{"formula": "B2 LuZn", "xc": "PBEsol", "D(E) averaged from about 0.4 eV below to about 0.4 eV above E_F [states/eV per atom]": 0.757, "highest Γ-point phonon frequency of the simulation cell [cm⁻¹]": 142.7}
{"formula": "Cs2ZnCl4F", "sg": "P4/mmm", "xc": "HSE03", "D(E) averaged from about 0.4 eV below to about 0.4 eV above E_F [states/eV per atom]": 0.867, "highest Γ-point phonon frequency of the simulation cell [cm⁻¹]": 227.2}
{"formula": "Ta3P5", "sg": "Cmcm", "case": "+3% biaxial strain in the (010) plane, other dimensions held", "xc": "r2SCAN+SOC", "D(E) averaged from about 0.4 eV below to about 0.4 eV above E_F [states/eV per atom]": 0.459}
{"formula": "CdAsBr", "sg": "P2_1/m", "xc": "rVV10", "D(E) averaged from about 0.4 eV below to about 0.4 eV above E_F [states/eV per atom]": 0.070, "highest Γ-point phonon frequency of the simulation cell [cm⁻¹]": 250.2}
{"formula": "In3NSb2", "sg": "P3m1", "xc": "MS1", "D(E) averaged from about 0.4 eV below to about 0.4 eV above E_F [states/eV per atom]": 0.170}
{"formula": "Mg4Cu4As3P", "sg": "I4mm", "xc": "PBEsol", "D(E) averaged from about 0.4 eV below to about 0.4 eV above E_F [states/eV per atom]": 0.079}
{"formula": "Sn3Hg2PbS6", "sg": "P-31m", "xc": "LDA", "D(E) averaged from about 0.4 eV below to about 0.4 eV above E_F [states/eV per atom]": 0.264}
{"formula": "HfGaAl2", "sg": "Fmmm", "xc": "HISS", "D(E) averaged from about 0.4 eV below to about 0.4 eV above E_F [states/eV per atom]": 0.226}
{"formula": "InB5P3Sb3", "sg": "P3m1", "xc": "PBEsol+D3(BJ)", "D(E) averaged from about 0.4 eV below to about 0.4 eV above E_F [states/eV per atom]": 0.151}
{"formula": "Ag3SbO4", "sg": "P-43n", "case": "+1% axial strain in the [110] direction", "xc": "BEEF-vdW", "D(E) averaged from about 0.4 eV below to about 0.4 eV above E_F [states/eV per atom]": 0.412, "E(ε) − E(0) [meV/atom]": 0.116, "applied uniaxial stress (σ > 0 for tension) [GPa]": 0.263}
{"formula": "MoPt3Zn2", "sg": "P4/mmm", "xc": "r2SCAN-L", "D(E) averaged from about 0.4 eV below to about 0.4 eV above E_F [states/eV per atom]": 0.466}
{"formula": "MgScPdZn", "sg": "Imm2", "xc": "HSE06", "D(E) averaged from about 0.4 eV below to about 0.4 eV above E_F [states/eV per atom]": 0.468}
{"formula": "TaNb3B2C2", "sg": "Cm", "xc": "N12", "D(E) averaged from about 0.4 eV below to about 0.4 eV above E_F [states/eV per atom]": 0.376}
{"formula": "Mg6Hf2ZrIn3", "sg": "C2/m", "case": "pressurized to 8 GPa", "xc": "r2SCAN", "D(E) averaged from about 0.4 eV below to about 0.4 eV above E_F [states/eV per atom]": 0.386}
{"formula": "NbRuNiCu", "sg": "P-1", "xc": "PBEsol", "D(E) averaged from about 0.4 eV below to about 0.4 eV above E_F [states/eV per atom]": 0.414}
{"formula": "TiMo3Si2C6", "sg": "P3m1", "case": "+0.75% axial strain in the [0001] direction", "xc": "r2SCAN", "D(E) averaged from about 0.4 eV below to about 0.4 eV above E_F [states/eV per atom]": 0.416, "E(ε) − E(0) [meV/atom]": 0.734, "applied uniaxial stress (σ > 0 for tension) [GPa]": 2.401}
{"formula": "Sr8PtAu", "sg": "C2/m", "xc": "MS-B86bl", "D(E) averaged from about 0.4 eV below to about 0.4 eV above E_F [states/eV per atom]": 0.906, "ΔE_mix vs. P2/m Sr4Pt and P2/m Sr4Au [meV/atom]": 0.364}
{"formula": "ordered Ti3Al0.5Ga0.5C", "sg": "Fm-3m", "xc": "LDA (VWN)", "D(E) averaged from about 0.4 eV below to about 0.4 eV above E_F [states/eV per atom]": 0.689}
{"formula": "Hf3TaS6TeSe", "sg": "Cm", "xc": "r2SCAN+D3(BJ)", "D(E) averaged from about 0.4 eV below to about 0.4 eV above E_F [states/eV per atom]": 0.345, "highest Γ-point phonon frequency of the simulation cell [cm⁻¹]": 329.9, "ΔE_mix vs. C2/m Hf3TaS6Se2 and C2/m Hf3TaS6Te2 [meV/atom]": 2.262}
{"formula": "Ba3PbSbSe2Br", "sg": "Immm", "xc": "LDA", "D(E) averaged from about 0.4 eV below to about 0.4 eV above E_F [states/eV per atom]": 0.167}
{"formula": "WGe5C6", "sg": "C222", "case": "pressurized to 6 GPa", "xc": "r2SCAN", "D(E) averaged from about 0.4 eV below to about 0.4 eV above E_F [states/eV per atom]": 0.307}
{"formula": "CuAgHgSnSe2Te2", "sg": "C2", "xc": "LAK", "D(E) averaged from about 0.4 eV below to about 0.4 eV above E_F [states/eV per atom]": 0.133}
{"formula": "CrRu2In", "sg": "R-3m", "xc": "PBEsol", "remark": "not the ground state", "D(E) averaged from about 0.4 eV below to about 0.4 eV above E_F [states/eV per atom]": 1.015, "polycrystalline shear modulus in the Voigt-Reuss-Hill approximation [GPa]": 85.64, "Hill-averaged Young's modulus [GPa]": 228.0, "elastic constant C11 [GPa]": 344.7, "elastic constant C12 [GPa]": 178.9, "elastic constant C13 [GPa]": 154.2}
{"formula": "Ta2VCo3", "sg": "R-3m", "xc": "r2SCAN+SOC", "D(E) averaged from about 0.4 eV below to about 0.4 eV above E_F [states/eV per atom]": 1.005}
{"formula": "Nb2TiSnS8", "sg": "P-1", "case": "+3% uniaxial strain along [001]", "xc": "r2SCAN", "D(E) averaged from about 0.4 eV below to about 0.4 eV above E_F [states/eV per atom]": 0.414}
{"formula": "ordered Ta0.75Nb0.25W0.5Mo0.5", "sg": "I4mm", "xc": "PBEsol", "D(E) averaged from about 0.4 eV below to about 0.4 eV above E_F [states/eV per atom]": 0.713, "polycrystalline shear modulus in the Voigt-Reuss-Hill approximation [GPa]": 90.45, "Hill-averaged Young's modulus [GPa]": 242.4, "highest Γ-point phonon frequency of the simulation cell [cm⁻¹]": 249.2, "ΔE_mix vs. P4/mmm Ta2WMo and P4/mmm Nb2WMo [meV/atom]": -0.705, "polycrystalline Poisson's ratio ν (Hill average)": 0.340}
{"formula": "ordered Ba2Zn0.5Cd0.5", "sg": "Cmmm", "xc": "PBEsol", "D(E) averaged from about 0.4 eV below to about 0.4 eV above E_F [states/eV per atom]": 1.005}
{"formula": "ordered SrPtSi1.5Ge1.5", "sg": "C2", "xc": "SG4", "D(E) averaged from about 0.4 eV below to about 0.4 eV above E_F [states/eV per atom]": 0.301, "ΔE_mix vs. I4mm SrPtGe3 and I4mm SrPtSi3 [meV/atom]": 6.013}
{"formula": "ordered Ta0.5Nb0.5Co2Al3", "sg": "I4/mmm", "case": "biaxially strained by +1% in the (100) plane, cell otherwise fixed", "xc": "BEEF-vdW", "D(E) averaged from about 0.4 eV below to about 0.4 eV above E_F [states/eV per atom]": 0.554, "E(ε) − E(0) [meV/atom]": 2.892, "average in-plane stress (tensile positive) [GPa]": 3.622}
{"formula": "ordered Nb0.5Ta0.5Ru2", "sg": "Amm2", "xc": "r2SCAN", "D(E) averaged from about 0.4 eV below to about 0.4 eV above E_F [states/eV per atom]": 0.701, "highest Γ-point phonon frequency of the simulation cell [cm⁻¹]": 284.7}
{"formula": "HfTaPd10", "sg": "C2/m", "xc": "r2SCAN", "D(E) averaged from about 0.4 eV below to about 0.4 eV above E_F [states/eV per atom]": 0.458, "highest Γ-point phonon frequency of the simulation cell [cm⁻¹]": 220.2, "ΔE_mix vs. Cmmm TaPd5 and Cmmm HfPd5 [meV/atom]": -1.934}
{"formula": "V3Ta2NbC6", "sg": "P4mm", "xc": "OFR2", "D(E) averaged from about 0.4 eV below to about 0.4 eV above E_F [states/eV per atom]": 0.481}